Calculated properties

Compound, Space group, Method, Remark, Energy relative to the composition-weighted average of InSe2 and InS2 in their C2/m forms [meV atom⁻¹]
InSeS, Cm, r2SCAN50, doubtful: it includes the strain energy of another functional's geometry, 16.12